DFT results

## Na2BaSiSe4 (I-42m), (100) surface, 7.4 Å film
AM05 results
IP: 5.53 eV

## CoI3 (R-3, No. 148), freestanding sheet, 3L
rVV10 results
IP: 5.56 eV